Calculated properties

At the DFT-LDA level, the (100) surface of Cu3Al [Pmmn] (4.2 Å film) shows a DOS within ~0.2 eV of EF of 0.453 states/eV per atom.

According to GGA-PBEsol, Ag substituting for Sr in cubic SrTiO3 [Pm-3m] (1 in 8) has a substitutional energy of 7.94 eV.